Computed values

crystal  space group  system  functional  theoretical band gap E_g [eV]  measured
TaNi2P2  P-3m1  (10-11) surface, 13.8 Å film  HSE  0.0  -
La2ZnVO6  R-3  (11-20) surface, 8.4 Å film  HSE  3.0  -
Mg7InSn2 intermetallic  I4/mmm, #139  -  r2SCAN+D3(BJ)  0.0  -
post-perovskite MgSiO3 (110) surface  -  slab thickness = 5.2 Å  HISS  6.4  bulk MgSiO3 (enstatite, Pbca): band gap 8.8 eV (300 K, normal-incidence specular reflectance)
Pd3Au5 intermetallic  Cmmm, #65  -  HSE  0.0  -
Ni5GeAs2 (001) surface  Immm, #71  slab thickness = 11.2 Å  GGA-PBEsol  0.0  -
ordered Sr2PtCd3Al3.5Ga0.5  I-42m, #121  -  MS1  0.0  -
MgHfPtPd intermetallic  F-43m, #216  (110) surface, slab thickness = 9.1 Å  HISS  0.0  -
LaRhSn2  Cmcm  (100) surface, 11.3 Å film  HSE12s  0.0  -
tantalum nickel germanide Ta2Ni3Ge  P63/mmc, #194  -  HSE  0.0  -
yttrium platinum zinc silicide Y3PtZn3Si2  -  (10-10) slab, approximately 12 Å thick, indexed in the unit cell of the ordered structure  HSE  0.0  -
HC2N3  Cmc21  -  HSE  6.1  -